{"formula": "CrP2", "sg": "P-6m2", "xc": "WC", "remark": "without LO-TO splitting", "highest phonon wavenumber at q = 0 (without LO–TO splitting) [cm^-1]": 535}
{"formula": "hexagonal Ta-Cr compound Ta4Cr3", "sg": "P6/mmm, #191", "case": "+3.6% strain applied along the [0001] axis", "xc": "r2SCAN", "remark": "without LO-TO splitting", "highest phonon wavenumber at q = 0 (without LO–TO splitting) [cm^-1]": 311}
{"formula": "monoclinic Ca2HfZrSbP3", "sg": "Pm, #6", "case": "at 4 GPa", "xc": "r2SCAN", "remark": "without LO-TO splitting", "highest phonon wavenumber at q = 0 (without LO–TO splitting) [cm^-1]": 336}
{"formula": "rhombohedral Au3GaAlSb5 (gold gallium aluminum antimonide)", "sg": "R3m, #160", "case": "same cell size and shape as In3GaAlSb5", "xc": "PBEsol", "remark": "without LO-TO splitting", "highest phonon wavenumber at q = 0 (without LO–TO splitting) [cm^-1]": 262}
{"formula": "BaCaMg", "sg": "I4mm", "case": "+1% biaxial strain in the (110) plane", "xc": "HSE06", "remark": "without LO-TO splitting", "highest phonon wavenumber at q = 0 (without LO–TO splitting) [cm^-1]": 176}
{"formula": "tetragonal Rb2KTcO4 (rubidium potassium technetium oxide)", "sg": "I-4, #82", "case": "at 2.5 GPa", "xc": "r2SCAN", "remark": "without LO-TO splitting", "highest phonon wavenumber at q = 0 (without LO–TO splitting) [cm^-1]": 816}
{"formula": "KAuTe2", "sg": "P4/mbm", "case": "on the lattice of KAuSe2", "xc": "PBEsol", "remark": "without LO-TO splitting", "highest phonon wavenumber at q = 0 (without LO–TO splitting) [cm^-1]": 199}
{"formula": "Heusler TiRu2Al", "xc": "PET-OMAD-S (machine-learned potential)", "remark": "without LO-TO splitting", "highest phonon wavenumber at q = 0 (without LO–TO splitting) [cm^-1]": 329}